Crystal, Space group, Case, Functional, Remark, Result
YAg₂Zn₂, I4/mmm, -, HSE, -, min. optical phonon freq. at Γ (imag. as negative) 89.04 cm^-1
SrAuZnSi₂, I4̄m2, -, GGA-PBEsol, -, min. optical phonon freq. at Γ (imag. as negative) 61.68 cm^-1; phonon-limited basal-plane resistivity at room temperature 14.44 μΩ-cm; phonon-limited resistivity along the c axis at room temperature 18.44 μΩ-cm; electron-phonon coupling constant λ 0.316; mean free path of electrons at room temperature 12.54 nm
copper aluminum ditelluride, Pm, -, PET-OMAD-S+D3(BJ) (machine-learned potential), doubtful, min. optical phonon freq. at Γ (imag. as negative) 31.93 cm^-1
Al₂Se₂Te, I4₁md, uniaxial [100] strain of -4.5%, r²SCAN, -, min. optical phonon freq. at Γ (imag. as negative) 52.75 cm^-1; one-third of the trace of the high-frequency dielectric tensor 5.466; direction-averaged n(0) 2.338
Nb2C, P-3m1, +0.8% biaxial strain in the (10-10) plane, GGA-PBEsol, -, min. optical phonon freq. at Γ (imag. as negative) 157.7 cm^-1
perovskite Ti₃AlC, -, uniaxial [110] strain of +2.25%, optB88-vdW, -, min. optical phonon freq. at Γ (imag. as negative) 201.6 cm^-1
VMn3Sn2C2, P3m1, on the lattice of VMn3Ga2C2, GGA-PBEsol, doubtful, min. optical phonon freq. at Γ (imag. as negative) 91.06 cm^-1
PtNi₃, R3̄m, [11̄00]–[0001] shear strain: +1.5%, MEAM (force field), -, min. optical phonon freq. at Γ (imag. as negative) 82.63 cm^-1
Ta₄NbW, C2/m, (010) plane strained biaxially by -0.8%, r²SCAN, -, min. optical phonon freq. at Γ (imag. as negative) 109.5 cm^-1
CsZnTlCl₄, I4mm, -, PET-MAD-S 1.6 (machine-learned potential), -, min. optical phonon freq. at Γ (imag. as negative) 23.18 cm^-1
Pb₂AlTaO₆, Fm3̄m, (001) plane strained biaxially by -3%, GGA-PBEsol, -, min. optical phonon freq. at Γ (imag. as negative) -106.7 cm^-1
TiZr₂S₂Se₄, C2/m, (010) plane strained biaxially by +0.75%, GFN1-xTB (tight binding), doubtful: it relaxed to a cell whose proportions differ from the given one's by over 8%, min. optical phonon freq. at Γ (imag. as negative) 44.85 cm^-1
Ti, P6/mmm, +0.75% uniaxial strain along [0001], HSE, -, min. optical phonon freq. at Γ (imag. as negative) 124.8 cm^-1
PbCdSe2, P-4m2, -, vdW-DF-C09, -, min. optical phonon freq. at Γ (imag. as negative) -33.56 cm^-1
aluminum antimonide, P6₃/mmc, (0001) plane strained biaxially by +1%, GGA-PBEsol, -, min. optical phonon freq. at Γ (imag. as negative) 106.4 cm^-1
Sc₃AlSi₂, Immm, [100]–[010] shear strain: +1.12%, r²SCAN, -, min. optical phonon freq. at Γ (imag. as negative) 154.6 cm^-1
CsCuCdS₂, Cmme, -, r²SCAN, -, min. optical phonon freq. at Γ (imag. as negative) 25.31 cm^-1; one-third of the trace of the high-frequency dielectric tensor 4.544; direction-averaged n(0) 2.132
RuPt₃, Cmmm, -, GGA-PBEsol, -, min. optical phonon freq. at Γ (imag. as negative) 85.45 cm^-1; electron-phonon coupling constant λ 0.531; mean free path of electrons at room temperature 3.536 nm
SiSe2, I-42d, +2.4% biaxial strain in the (001) plane, GGA-PBEsol, -, min. optical phonon freq. at Γ (imag. as negative) 63.74 cm^-1; lattice thermal conductivity (κxx + κyy + κzz)/3 at room temperature 4.785 W/m·K; κL perpendicular to c at room temperature 4.640 W/m·K; lattice thermal conductivity in the c direction at room temperature 5.077 W/m·K; average lattice thermal conductivity of the isotopically pure crystal at room temperature 4.978 W/m·K
W₂TiSi₂C₅, P3m1, -, r²SCAN, -, min. optical phonon freq. at Γ (imag. as negative) 41.66 cm^-1
GaBrI2, P-1, at 4 GPa, rVV10, -, min. optical phonon freq. at Γ (imag. as negative) 37.97 cm^-1
Hf₂CN₄, P3̄m1, -, BEEF-vdW, -, min. optical phonon freq. at Γ (imag. as negative) 112.4 cm^-1
Ti2Pt2GaSb, I-42d, -, GGA-PBEsol, -, min. optical phonon freq. at Γ (imag. as negative) 92.69 cm^-1
SrMgGa₄, P6/mmm, -, GGA-PBEsol, -, min. optical phonon freq. at Γ (imag. as negative) 72.98 cm^-1; phonon-limited basal-plane resistivity at room temperature 16.46 μΩ-cm; phonon-limited resistivity along the c axis at room temperature 43.82 μΩ-cm; electron-phonon coupling constant λ 0.829; mean free path of electrons at room temperature 5.430 nm